Computed values

Task: estimate the PBEsol result for CuZr$_{2}$ in I4/mmm, No. 139.
Answer: density of states N(E) averaged over approximately E$_{F}$ ± 0.2 eV 0.592 states/eV per atom and mean magnitude of the group velocity on the Fermi surface 4.159 10⁵ m/s